Computed values

We ran r2SCAN+rVV10 on C6H6O7 (#19) and found that its energy separation ΔE to the next valence band is 0.00 eV. We ran r2SCAN+rVV10 on Au2P2Se6Tl2 (#12) and found that its energy separation ΔE to the next valence band is 0.22 eV.